First-principles data

Within RPBE, C2H2 on a distorted clean cubic TaN(100) surface (non-dissociative adsorption, θ = 0.65 nm⁻²) (remark: may include a relaxation of the slab itself; the thin slab distorts; the surface is metastable, as it has a lower form; a bond of the surface opens) is found to have a min. d(C–Ta), adsorbate C to surface Ta of 2.17 Å.